Calculated properties

Task: estimate the r2SCAN result for Sb on Te's site in ZnTe [F-43m] (charge -1).
Answer: Sb off-centering distance d<sub>off</sub> 0.00 Å